First-principles data

Ge₂Sb₂Se₅ (P3̄m1), electrons in the conduction band; HSE06 + spin-orbit coupling; 900 K Seebeck coefficient when doped to 1e+18 carriers per cubic centimeter -26 uV/K; 900 K Seebeck coefficient when doped to 1e+19 carriers per cubic centimeter -30 uV/K; 900 K Seebeck coefficient when doped to 1e+20 carriers per cubic centimeter -63 uV/K; 900 K Seebeck coefficient when doped to 1e+21 carriers per cubic centimeter -76 uV/K
Li6O(PO4)Br (F-43m), holes; r2SCAN + spin-orbit coupling (remark: The holes are so heavy that they may hop rather than move in bands, which the calculation assumes); 600 K Seebeck coefficient when doped to 1e+18 carriers per cubic centimeter 903 uV/K; 600 K Seebeck coefficient when doped to 1e+19 carriers per cubic centimeter 705 uV/K; 600 K Seebeck coefficient when doped to 1e+20 carriers per cubic centimeter 507 uV/K; 600 K Seebeck coefficient when doped to 1e+21 carriers per cubic centimeter 309 uV/K